With ωB97X-D3(BJ), we obtain for gaseous GaMe3(NH3)⁺ (doublet, cation of: amminetrimethylgallium) a largest ∠C–Ga–N of 105 deg.